ωB97X-D3(BJ) gives gaseous MnCp(CO)(SMe2)⁻ (quartet, in loosely held pieces, anion of: carbonyl(cyclopentadienyl)(dimethyl sulfide)manganese) (remark: a ground state's spin is unsure) a Hirshfeld charge on the Mn atom of 0.04 e and a Hirshfeld spin population on the Mn atom of 3.50.